First-principles data

According to GGA-PBE, GaAl2BN4 (P3m1) has a lattice parameter along the a axis of 3.027 angstrom, a c of 9.866 angstrom, a D_calc of 4.040 g/cm³ and a mean nearest-neighbour distance of 1.781 angstrom.
At the RPBE level, trigonal TiCo6Ge3Si3 (P3m1, No. 156) shows a N(E) within ~0.4 eV of E_F of 0.745 states/eV per atom, a spin polarization near E_F of -1.12 % and a maximum atom-resolved spin moment of 0.271 μ_B.
According to GGA-PBE, cubic Co2FeSi (Fm-3m, No. 225) (remark: doubtful) has a N(E) within ~0.2 eV of E_F of 0.770 states/eV per atom and a spin polarization near E_F of -52.07 %.
At the GGA-PBEsol level, hexagonal LiBaP (P-62m, No. 189) (+1.6% biaxial strain in the (0001) plane) shows an E_strain of 2.302 meV per atom and a mean in-plane normal stress in the tension-positive convention of 0.911 GPa.
According to WC, trigonal Cu2TeSe (P3m1, No. 156) has a N(E) within ~0.4 eV of E_F of 0.352 states/eV per atom.
At the GGA-PBE level, elpasolite Cs2LiYCl6 (at 6 GPa) shows a lattice parameter along the a axis of 9.971 angstrom, a D_calc of 3.848 g/cm³, a mean nearest-neighbour distance of 2.654 angstrom, a minimum first-shell distance around Li of 2.417 angstrom, a largest Li–ligand distance in the first coordination shell of 2.417 angstrom and a relative volume variation of -17.07 %. Experiment gives Cs2LiYCl6 (Fm-3m) at ambient pressure a density of 3.31 g/cm³. Experiment gives Cs2LiYCl6 (elpasolite (cubic K2NaAlF6 type), Fm-3m) at ambient pressure a = 10.479 Å (powder X-ray diffraction).
According to rev-vdW-DF2, tetragonal Hg2FI (I4mm, No. 107) has an electron effective mass of 0.64 mₑ.
According to MACE-MPA-0 (machine-learned potential), monoclinic WTa (P2_1/m, No. 11) has a volume per atom of 17.1 Å3/atom.
At the GGA-PBEsol level, rhombohedral Co3SeSn2Te (R3m, No. 160) shows a lattice parameter along the a axis of 5.392 angstrom, a c of 14.12 angstrom, a D_calc of 8.701 g/cm³, a mean nearest-neighbour distance of 2.418 angstrom, a minimum first-shell distance around Te of 2.412 angstrom and a largest Te–ligand distance in the first coordination shell of 2.412 angstrom.
According to HSE06@PBE, wolframite-type ZnWO4 has a theoretical band gap E_g of 4.61 eV.
At the revPBE level, Sr3Hf2TaO9 (P-3m1) shows a volume per atom of 14.2 Å3/atom.
At the GGA-PBE level, trigonal BaCaRe2H18 (P-3m1, No. 164) shows a volume per atom of 9.3 Å3/atom.